Calculated properties

Compound & Space group & Theory & Computed bandgap energy [eV] \\
\hline
Sr7MnRu8F48 & P1 & hybrid DFT (HSE06) & 2.3 \\